DFT results

the reaction AlH2(acac)* → AlH2* + acac* on Al-terminated Ni2Al3(10-11), acac: acetylacetonate by r2SCAN+rVV10//rev-vdW-DF2 (remark: this method puts whole depositions too far uphill; a bond is so stretched that an adsorbate may be little more than its pieces) -> reaction energy relative to isolated adsorbed species, without coadsorbate interactions 0.36 eV